Task: estimate the r2SCAN+U, averaged at 300 K result for In3Cr5O12 (space group I213).
Answer: average effective mass of holes 24.36 mₑ

Q: What does r2SCAN+U, averaged at 300 K give for La2CuFeO6 (space group R-3)?
A: The average effective mass of holes is 0.58 mₑ.

Task: estimate the r2SCAN, averaged at 300 K result for MoLi6N4 (space group P4_2/nmc).
Answer: average effective mass of holes 1.70 mₑ

Task: estimate the r2SCAN, averaged at 300 K result for MnBaSbF (space group P4/nmm).
Answer: average effective mass of holes 0.63 mₑ

Q: What does r2SCAN+D4, averaged at 300 K give for Ag3I2Cl (space group R3m)?
A: The average effective mass of holes is 1.48 mₑ.

Task: estimate the r2SCAN+rVV10, averaged at 300 K result for ordered Ge0.5Si0.5As (space group P6_3/mmc).
Answer: average effective mass of holes 0.281 mₑ

Q: What does r2SCAN, averaged at 300 K give for Ta2SrK2O7 (space group I4/mmm)?
A: The average effective mass of holes is 3.90 mₑ.

Task: estimate the r2SCAN+rVV10, averaged at 300 K result for Cr2NiSe2S2 (space group C2/m).
Answer: average effective mass of holes 0.72 mₑ